DFT results

compound, case, method, remark, Co 2p3/2 core-level binding energy relative to EF (calibrated against one experimental peak) [eV]
pristine cobalt (0001) substrate, "surface Co atom (bonded to 9 Co, and to C and O of the adsorbate; level with the adsorbate-free surface's top heavy atom; one of 2 alike) beside intact adsorbed CoCp(CO)2, 1.19 nm⁻² coverage", PBEsol ΔSCF on r²SCAN+rVV10 geometries, "its lab check passed, but had no case like this; its calibration, in a metal, may not carry over; about the mean of a spin-split line", 778.26
clean CoSi2(111) surface with Si–Co–Si trilayer termination, "surface Co atom (bonded to 7 Si, and to Si of the adsorbate; 0.4 Å below the adsorbate-free surface's top heavy atom) beside reacted SiBr4 (split into Br2Si (on Co and Si) and 2 × Br (on Co and Si)), 0.91 nm⁻² coverage", RPBE ΔSCF on r²SCAN+rVV10 geometries, "its lab check passed, but had no case like this; its calibration, in a metal, may not carry over; other products may be lower", 778.67